Simulation summary

Within r²SCAN, LiH3Si2O6 in Fdd2, No. 43 (remark: doubtful: a label or description may not fit the structure that was computed) is found to have an average distance from Li to its 5 nearest neighbors of 2.172 Å.
NaLiH6Si4O12 in Cc was studied in r²SCAN (remark: doubtful: a label or description may not fit the structure that was computed), where its average distance from Li to its 5 nearest neighbors equals 2.163 Å.